Simulation summary

Task: estimate the HSE06 result for CdIr2Ge2 (I4/mmm).
Answer: lowest Γ-point phonon frequency excluding acoustic modes (imaginary reported as negative) 44.25 cm-1